DFT results

Calculations on a Ru substitutional on In (RuIn) in ordered In0.5Al0.5P (space group P-4m2) with r2SCAN (remark: this charge state isn't settled) yield a distance from the Ru atom to its nearest neighbour, P (charge -1) of 2.31 Å, a displacement of the Ru atom from the lattice site (charge -1) of 0.01 Å, a distance from the Ru atom to its nearest neighbour, P (charge -2) of 2.35 Å and a displacement of the Ru atom from the lattice site (charge -2) of 0.02 Å.